Task: estimate the SCAN+rVV10 result for a Cl-on-P substitution (Cl_P) in zinc-blende BP (space group F-43m) (1 in 27).
Answer: calculated widest gap in the density of states around E_F 0.697 eV and calculated HOMO-LUMO gap 0.000 eV
Measurements on undoped BP (adamantine, F-43m) find a band gap of 2.0 eV (300 K).

Q: What does DD-r2SCANH give for a neutral Ni self-interstitial (Ni_i) in TlNiGaF6 (space group P312) (27-atom cell)?
A: The calculated widest gap in the density of states around E_F is 2.652 eV, the calculated HOMO-LUMO gap is 2.652 eV, the total magnetic moment per cell is 6 Bohr magnetons and the largest on-site spin moment is 1.850 Bohr magnetons.

Q: What does HSEsol give for a Fe-on-Mn substitution (Fe_Mn) (site 2 of 2) in Rb2Mn3O4 (space group P-1) (1 in 12) (remark: not the ground state)?
A: The calculated widest gap in the density of states around E_F is 1.356 eV, the calculated HOMO-LUMO gap is 1.356 eV, the total magnetic moment per cell is 59 Bohr magnetons and the largest on-site spin moment is 4.224 Bohr magnetons.

Q: What does DFT-r2SCAN give for a Zn-on-Al substitution (Zn_Al) (site 2 of 2) in Sc3In3Al2N8 (space group P3m1) (1 in 4)?
A: The calculated widest gap in the density of states around E_F is 1.657 eV and the calculated HOMO-LUMO gap is 0.000 eV.

Q: What does EV93 give for a Rb-on-Ba substitution (Rb_Ba) in BaMgSiS4 (space group P2_1/m) (1 in 4)?
A: The calculated widest gap in the density of states around E_F is 3.004 eV and the calculated HOMO-LUMO gap is 0.000 eV.

Task: estimate the mTASK result for a neutral K vacancy in KNaS (space group P4/nmm) (24-atom cell).
Answer: calculated widest gap in the density of states around E_F 6.899 eV and calculated HOMO-LUMO gap 0.000 eV

Q: What does DFT-HSE06 give for stannite-type Cu2CdSiTe4?
A: The calculated widest gap in the density of states around E_F is 1.278 eV and the calculated HOMO-LUMO gap is 1.278 eV.

Task: estimate the DFT-HSE06 result for a Sn-on-Bi substitution (Sn_Bi) in LiBaBi (space group P6_3/mmc) (1 in 8).
Answer: calculated widest gap in the density of states around E_F 0.849 eV and calculated HOMO-LUMO gap 0.000 eV